[r2SCAN and r2SCAN+rVV10] cubic Na3SbSe4 (I-43m) (remark: signs depend on the cell's orientation): electronic contribution to the electro-optic coefficient r41 = -4.47 pm/V
[r2SCAN and r2SCAN+rVV10] orthorhombic Sr₂SiSe₄ (Ama2) (remark: signs depend on the cell's orientation): electronic contribution to the electro-optic coefficient r23 = 2.07 pm/V, electronic contribution to the electro-optic coefficient r51 = -1.72 pm/V, electronic contribution to the electro-optic coefficient r42 = 1.96 pm/V, electronic contribution to the electro-optic coefficient r13 = -1.75 pm/V, electronic contribution to the electro-optic coefficient r33 = 0.69 pm/V
[r²SCAN] monoclinic Au₃P₁₁ (Cm) (remark: signs depend on the cell's orientation): electronic contribution to the electro-optic coefficient r33 = 0.90 pm/V, electronic contribution to the electro-optic coefficient r42 = -1.24 pm/V, electronic contribution to the electro-optic coefficient r11 = 1.05 pm/V, electronic contribution to the electro-optic coefficient r23 = -1.28 pm/V, electronic contribution to the electro-optic coefficient r13 = 0.04 pm/V, electronic contribution to the electro-optic coefficient r62 = 0.02 pm/V
[r²SCAN] Sr2Al2SiO7 (P21) (remark: signs depend on the cell's orientation): electronic contribution to the electro-optic coefficient r43 = -0.06 pm/V, electronic contribution to the electro-optic coefficient r12 = 0.07 pm/V, electronic contribution to the electro-optic coefficient r41 = -0.08 pm/V, electronic contribution to the electro-optic coefficient r22 = 0.14 pm/V, electronic contribution to the electro-optic coefficient r32 = -0.06 pm/V, electronic contribution to the electro-optic coefficient r52 = -0.08 pm/V
[r²SCAN] monoclinic TaMgLaSrO₆ (Pc) (remark: signs depend on the cell's orientation): electronic contribution to the electro-optic coefficient r42 = -0.61 pm/V, electronic contribution to the electro-optic coefficient r23 = -0.60 pm/V, electronic contribution to the electro-optic coefficient r13 = 0.48 pm/V, electronic contribution to the electro-optic coefficient r51 = 0.50 pm/V, electronic contribution to the electro-optic coefficient r11 = -0.35 pm/V, electronic contribution to the electro-optic coefficient r31 = 0.24 pm/V
[r2SCAN and r2SCAN+rVV10] 3R-WSe2 (R3m) (remark: signs depend on the cell's orientation): electronic contribution to the electro-optic coefficient r33 = 1.17 pm/V, electronic contribution to the electro-optic coefficient r22 = 0.38 pm/V, electronic contribution to the electro-optic coefficient r51 = 0.13 pm/V, electronic contribution to the electro-optic coefficient r13 = 0.06 pm/V
[r2SCAN and r2SCAN+rVV10] orthorhombic MgSrBaAsP (Cmc2₁) (remark: signs depend on the cell's orientation): electronic contribution to the electro-optic coefficient r33 = 2.00 pm/V, electronic contribution to the electro-optic coefficient r13 = -0.29 pm/V, electronic contribution to the electro-optic coefficient r42 = -0.06 pm/V, electronic contribution to the electro-optic coefficient r51 = -0.29 pm/V, electronic contribution to the electro-optic coefficient r23 = -0.06 pm/V
[r²SCAN] tetragonal TaInMg₂N₄ (I-42m) (remark: signs depend on the cell's orientation): electronic contribution to the electro-optic coefficient r41 = 1.30 pm/V, electronic contribution to the electro-optic coefficient r63 = 1.11 pm/V
[r²SCAN] monoclinic ZnCu₂SiSeS₃ (Cm) (remark: signs depend on the cell's orientation): electronic contribution to the electro-optic coefficient r51 = -0.49 pm/V, electronic contribution to the electro-optic coefficient r42 = 0.23 pm/V, electronic contribution to the electro-optic coefficient r13 = -0.51 pm/V, electronic contribution to the electro-optic coefficient r23 = 0.25 pm/V, electronic contribution to the electro-optic coefficient r33 = -0.36 pm/V, electronic contribution to the electro-optic coefficient r53 = -0.13 pm/V
[r2SCAN and r2SCAN+rVV10] tetragonal AlCu₂BiSe₄ (I-42m) (remark: signs depend on the cell's orientation): electronic contribution to the electro-optic coefficient r41 = 2.01 pm/V, electronic contribution to the electro-optic coefficient r63 = 1.66 pm/V
[r²SCAN] SrGaAsO (P63mc) (remark: signs depend on the cell's orientation): electronic contribution to the electro-optic coefficient r33 = 1.16 pm/V, electronic contribution to the electro-optic coefficient r51 = 0.38 pm/V, electronic contribution to the electro-optic coefficient r13 = 0.22 pm/V
[r2SCAN and r2SCAN+rVV10] tetragonal CdMgTe₂ (P-4m2) (remark: signs depend on the cell's orientation): electronic contribution to the electro-optic coefficient r51 = 3.09 pm/V, electronic contribution to the electro-optic coefficient r13 = 3.05 pm/V